Simulation summary

Compound	Space group	System	Method	Distance from the Li atom to its nearest neighbour, O (charge +1) [Å]	Displacement of the Li atom from the lattice site (charge +1) [Å]	Distance from the Li atom to its nearest neighbour, O (charge 0) [Å]	Displacement of the Li atom from the lattice site (charge 0) [Å]	Distance from the Li atom to its nearest neighbour, O (charge -1) [Å]	Displacement of the Li atom from the lattice site (charge -1) [Å]
orthorhombic MgZnO2	Pmc2_1	Li_Zn defect, an ordered alloy	DD-RSH-CAM	1.86	0.29	1.90	0.37	1.99	0.01